Within r2SCAN+D3(BJ), a neutral P vacancy (site 2 of 3) in Ga6Al2P3As5 (Pm) (32-atom cell) is found to have a calculated gap between filled and empty levels of 0.000 eV.

The neutral point defect In_i in In8P4As3Sb (P3m1) (48-atom supercell) was studied in LDA, where its calculated gap between filled and empty levels equals 0.000 eV.

Zr2Co12GaSi6 (Pm) (close pair) was studied in HSE06, where its calculated gap between filled and empty levels equals 0.000 eV.

Ru substituting for Ga (site 2 of 3) in In5Ga3P5Sb3 (P1) (1 in 6) was studied in HSE06, where its calculated gap between filled and empty levels equals 0.000 eV.

Within r2SCAN+rVV10, PtMnBaO6 (P312) is found to have a calculated gap between filled and empty levels of 0.128 eV.

The point defect O_F in PdK2F4 (P4/mmm) (1-in-16 replacement) was studied in r2SCAN+D3(BJ), where its calculated gap between filled and empty levels equals 0.874 eV.

Within HSE06, a neutral O vacancy in BaOsTeO6 (P312) (27-atom cell) is found to have a calculated gap between filled and empty levels of 0.847 eV, a net spin moment of the cell of 4 μB and a largest spin moment on one atom of 1.999 μB.

The point defect Te_Sb (site 2 of 4) in AlIn5As2Sb4 (P1) (1-in-12 replacement) was studied in HSE06, where its calculated gap between filled and empty levels equals 0.000 eV.